Simulation summary

Crystal, Symmetry, System, Method, Remark, Result
η-Mn3N2, I4/mmm, "(110) surface, 7.9 Å film", PBEsol, not the ground state, theoretical E_gap 0.0 eV
PbCdSnS3, P3m1, -, PET-OMat-S (machine-learned potential), -, elastic stiffness coefficient c44 24.34 GPa; Poisson's ratio (Hill) 0.341; longitudinal sound velocity vl (polycrystalline) 3.717 km/s; polycrystalline shear wave velocity 1.825 km/s; Debye temperature from elastic wave velocities 210.9 K
Fe-Pd compound FePd7, Fm-3m, "neutral Pd-on-Fe antisite defect, 32 atoms/cell", HSE06, -, DOS within ~0.4 eV of EF 0.541 states/eV per atom; spin polarization near EF -71.04 %; total spin moment per cell 22.4 μ_B; largest local magnetic moment (spin contribution) 3.862 μ_B
ilmenite-type LiNbO3, R-3, "Ir replacing Li, 1 out of 8", PBEsol, -, substitution energy E_sub 6.8 eV
bismuth aluminum oxide BiAlO3, Pcca, "(001)-oriented surface, film thickness 9.8 Å", MACE-MPA-0 (machine-learned potential), -, surface energy σ 1.3 J/m2
Mg8AuAl2, Immm, "neutral Au vacancy, 44-atom cell", vdW-DF-cx, -, DOS within ~0.4 eV of EF 0.357 states/eV per atom
Y-Rh-Sn compound Y3Rh2Sn, P4/mmm, "(110)-oriented surface, film thickness 9.5 Å", HSE06, doubtful: it includes the strain energy of another functional's geometry, surface energy σ 1.1 J/m2
lanthanum gold germanide La2AuGe, Fm-3m, "(110)-oriented surface, film thickness 7.9 Å", PBEsol, -, DOS within ~0.2 eV of EF 1.008 states/eV per atom
BeHgGeSe4, I-4, -, HSE06, -, theoretical widest gap in the density of states around EF 1.737 eV; theoretical energy separation between the highest filled and lowest empty states 1.737 eV
Rh, R-3m, "(0001) surface, 4.4 Å film", r²SCAN+SOC, -, surface energy σ 2.2 J/m2
Y-Zn-Sn compound YZnSn2, P4/nmm, -, r²SCAN+SOC, doubtful: it includes the strain energy of another functional's geometry, E_form -0.5 eV atom⁻¹
Mo3VSe7Te, Cm, -, HSE06+D3(BJ), -, DOS within ~0.4 eV of EF 0.319 states/eV per atom
Ta3In, P4/mmm, "(110) surface, 12.1 Å film", LDA, -, workfunction 5.0 eV
SrCaPt8B2, P-31m, -, N12, -, DOS within ~0.4 eV of EF 0.511 states/eV per atom
La-Y compound La3Y2, R-3m, "(10-11)-oriented surface, film thickness 9.3 Å", PBEsol, -, DOS within ~0.2 eV of EF 1.745 states/eV per atom
Mg-In compound Mg2In3, R-3m, -, PBEsol, -, volume per atom 23 Å³/atom